* antipolar orthorhombic (Pbca) HfO2 with Ca on 3.12% of the cation sites, compensating vacancies on 1.56% of the O sites and uncompensated vacancies on 3.12% of the O sites, stress-free, one quasi-random Hf31CaO61 cell: HSE06 on r2SCAN+rVV10 geometries (remark: not checked against measurements) highest occupied energy level vs. that of the polar Pca2_1 polymorph, aligned on the anions -0.16 eV, CBO with respect to the polar Pca21 phase, aligned at the anions 0.00 eV